With r²SCAN+rVV10, we obtain for the short-circuited VN(111)/Pca2_1-ZrO2(001)/VN(111) heterostructure with each electrode terminated by its N plane (8 cation planes thick, rock-salt VN strained to fit the film, abrupt single-domain model, polarization counted from cubic fluorite, at the interface that the polarization points toward) (remark: not checked against measurements; the electrode is strained by up to 5.0%; an electrode reconstructed; the film reconstructed here) an area-normalised count of contacts from film zirconium to electrode vanadium of 26.3 per nm², a min. contact length (film Zr to electrode V) of 2.99 Å and an average Zr–V contact length (Zr in the film, V in the electrode) of 3.37 Å.